glassy InGaZnO$_4$, O atom (bonded to 2 In, 1 Ga and 1 Zn; 2.79 Å from the defect) at an O vacancy (charge 0; the missing O was bonded to 1 In and 2 Zn; nearest metals Zn at 1.9 Å, In at 1.9 Å, Zn at 2.3 Å, Ga at 2.8 Å and Ga at 3.0 Å); LAK on r²SCAN geometries (remark: such values missed their lab check; a learned potential made the glass); C_Q(¹⁷O): -1.70 MHz